Computed values

According to PBEsol, fluorite-type NiSi2 ([001] axis strained by -4.5%, remaining dimensions unchanged) has a lowest optical-branch frequency at the BZ center (negative for an imaginary mode) of 334.1 1/cm.
According to PET-OMat-S (machine-learned potential), Zr2Rh [I4/mcm] (-2.25% biaxial strain in the (001) plane) has a lowest optical-branch frequency at the BZ center (negative for an imaginary mode) of 77.35 1/cm.